DFT results

1. scheelite-type YVO4 (space group I41/a), (001) surface, 11.1 Å film: GGA-PBEsol E_vac − E_VBM 7.28 eV
2. CdZnSeTe (11-20) (space group P3m1, trigonal), 6.4 Å thick film: GGA-PBEsol E_vac − E_VBM 5.58 eV
3. zinc-blende aluminum arsenide (1 1 0), 8.1 Å thick film: PBE0@PBE E_vac − E_VBM 6.14 eV; vs experiment: AlAs (F-43m): ionisation energy 6 eV
4. BN (boron nitride) (space group Fmm2, orthorhombic), atomically thin sheet, layer count 3: LDA E_vac − E_VBM 6.01 eV
5. Th2CeO6 (thorium cerium oxide) (space group Immm, orthorhombic), (0 0 1) surface, 11.7 Å thick film: HSE E_vac − E_VBM 5.27 eV
6. wurtzite InP (space group P63mc), (10-10) surface, 14.6 Å film: HSE06@PBE E_vac − E_VBM 5.53 eV; vs experiment: InP (phase not stated): ionisation energy 5.69 eV (photothreshold)
7. Ge4SSeTe2 (0 1 0) (space group Cm, monoclinic), 8.0 Å thick film: HSE06@PBE E_vac − E_VBM 4.89 eV
8. Mg4ZnO5 (magnesium zinc oxide), (100)-oriented film, approximately 13 Å thick, {211} in cubic notation, with tin replacing the outermost magnesium: PBE+D3(BJ) E_vac − E_VBM 5.15 eV
9. SiO2 (silicon dioxide), (0001)-oriented film, approx. thickness 7 Å, Se instead of the outermost O: GGA-PBEsol E_vac − E_VBM 6.39 eV
10. VN (vanadium mononitride) (space group P6_3mc, hexagonal), (11-20) surface, 5.9 Å thick film: GGA-PBEsol E_vac − E_VBM 4.51 eV
11. CdZnO2 (cadmium zinc oxide) (space group Cm, monoclinic), (0 1 0) surface, 6.8 Å thick film: GGA-PBEsol E_vac − E_VBM 5.97 eV
12. AgGaSbCl (11-20) (space group R3m, rhombohedral), 6.5 Å thick film: LDA E_vac − E_VBM 5.37 eV